[PBEsol] HfZrS4 in P21/m: mean distance from the S site to its 2 nearest neighbours = 2.569 Å